{"formula": "the gas-phase reaction InH2Me → InHMe + H", "xc": "a collision-limit estimate on PBE0-D3(BJ)", "remark": "not checked against measurements", "log10 of the upper limit to the high-pressure-limit rate constant (s⁻¹) at 200 °C": -14.9, "log10 of the upper limit to the high-pressure-limit rate constant (s⁻¹) at 300 °C": -9.4, "log10 of the upper limit to the high-pressure-limit rate constant (s⁻¹) at 400 °C": -5.5}
{"formula": "gas-phase reaction Li(thd) → Li + thd", "case": "thd: 2,2,6,6-tetramethyl-3,5-heptanedionato", "xc": "a collision-limit estimate on ωB97M-V//PBE0-D3(BJ)", "remark": "not checked against measurements", "log10 of the upper limit to the high-pressure-limit rate constant (s⁻¹) at 200 °C": -36.1, "log10 of the upper limit to the high-pressure-limit rate constant (s⁻¹) at 300 °C": -26.7, "log10 of the upper limit to the high-pressure-limit rate constant (s⁻¹) at 400 °C": -20.0}
{"formula": "gas-phase reaction Mo(CO)5(SMe2) → Mo(CO)4(SMe2) + CO", "xc": "a collision-limit estimate on ωB97M-V//PBE0-D3(BJ)", "remark": "not checked against measurements", "log10 of the upper limit to the high-pressure-limit rate constant (s⁻¹) at 200 °C": 2.2, "log10 of the upper limit to the high-pressure-limit rate constant (s⁻¹) at 300 °C": 4.9, "log10 of the upper limit to the high-pressure-limit rate constant (s⁻¹) at 400 °C": 6.9}
{"formula": "the gas-phase reaction LaCp3(py) → LaCp3 + pyridine", "case": "py: pyridine", "xc": "a collision-limit estimate on ωB97M-V//PBE0-D3(BJ)", "remark": "not checked against measurements", "log10 of the upper limit to the high-pressure-limit rate constant (s⁻¹) at 200 °C": 9.1, "log10 of the upper limit to the high-pressure-limit rate constant (s⁻¹) at 300 °C": 10.7, "log10 of the upper limit to the high-pressure-limit rate constant (s⁻¹) at 400 °C": 11.9}
{"formula": "gas-phase reaction SiCpCl3 → SiCl3 + Cp", "xc": "a collision-limit estimate on ωB97M(2)//PBE0-D3(BJ)", "remark": "not checked against measurements", "log10 of the upper limit to the high-pressure-limit rate constant (s⁻¹) at 200 °C": -16.0, "log10 of the upper limit to the high-pressure-limit rate constant (s⁻¹) at 300 °C": -9.7, "log10 of the upper limit to the high-pressure-limit rate constant (s⁻¹) at 400 °C": -5.3}
{"formula": "the gas-phase reaction Hf(OMe)4(NHMe2) → Hf(OMe)4 + HNMe2", "xc": "a collision-limit estimate on CCSD(T)//PBE0-D3(BJ)", "remark": "not checked against measurements", "log10 of the upper limit to the high-pressure-limit rate constant (s⁻¹) at 200 °C": 9.5, "log10 of the upper limit to the high-pressure-limit rate constant (s⁻¹) at 300 °C": 10.9, "log10 of the upper limit to the high-pressure-limit rate constant (s⁻¹) at 400 °C": 11.9}
{"formula": "gas-phase reaction [ZnH(SH)]2 → 2 ZnH(SH)", "xc": "a collision-limit estimate on r²SCAN-D4//PBE0-D3(BJ)", "remark": "not checked against measurements", "log10 of the upper limit to the high-pressure-limit rate constant (s⁻¹) at 200 °C": 7.8, "log10 of the upper limit to the high-pressure-limit rate constant (s⁻¹) at 300 °C": 9.6, "log10 of the upper limit to the high-pressure-limit rate constant (s⁻¹) at 400 °C": 10.7}
{"formula": "gas-phase reaction MoCl3(NMe2)2 → MoCl3(NMe2) + NMe2", "xc": "a collision-limit estimate on ωB97M(2)//PBE0-D3(BJ)", "remark": "not checked against measurements", "log10 of the upper limit to the high-pressure-limit rate constant (s⁻¹) at 200 °C": -3.6, "log10 of the upper limit to the high-pressure-limit rate constant (s⁻¹) at 300 °C": 0.4, "log10 of the upper limit to the high-pressure-limit rate constant (s⁻¹) at 400 °C": 3.2}
{"formula": "gas-phase reaction CoCl2(NHMe2) → CoCl2 + HNMe2", "xc": "a collision-limit estimate on r²SCAN-D4//PBE0-D3(BJ)", "remark": "not checked against measurements", "log10 of the upper limit to the high-pressure-limit rate constant (s⁻¹) at 200 °C": 3.6, "log10 of the upper limit to the high-pressure-limit rate constant (s⁻¹) at 300 °C": 6.0, "log10 of the upper limit to the high-pressure-limit rate constant (s⁻¹) at 400 °C": 7.7}
{"formula": "the gas-phase reaction AlCpMe2 → AlCpMe + Me", "xc": "a collision-limit estimate on CCSD(T)//PBE0-D3(BJ)", "remark": "not checked against measurements", "log10 of the upper limit to the high-pressure-limit rate constant (s⁻¹) at 200 °C": -17.5, "log10 of the upper limit to the high-pressure-limit rate constant (s⁻¹) at 300 °C": -11.2, "log10 of the upper limit to the high-pressure-limit rate constant (s⁻¹) at 400 °C": -6.9}
{"formula": "gas-phase reaction InCl2(OPh) → InCl2 + OPh", "xc": "a collision-limit estimate on r²SCAN-D4//PBE0-D3(BJ)", "remark": "not checked against measurements", "log10 of the upper limit to the high-pressure-limit rate constant (s⁻¹) at 200 °C": -3.0, "log10 of the upper limit to the high-pressure-limit rate constant (s⁻¹) at 300 °C": 0.9, "log10 of the upper limit to the high-pressure-limit rate constant (s⁻¹) at 400 °C": 3.6}
{"formula": "the gas-phase reaction TiEt(NMe2)3 → TiEt(NMe2)2 + NMe2", "xc": "a collision-limit estimate on PBE0-D3(BJ)", "remark": "not checked against measurements", "log10 of the upper limit to the high-pressure-limit rate constant (s⁻¹) at 200 °C": -15.6, "log10 of the upper limit to the high-pressure-limit rate constant (s⁻¹) at 300 °C": -9.4, "log10 of the upper limit to the high-pressure-limit rate constant (s⁻¹) at 400 °C": -5.0}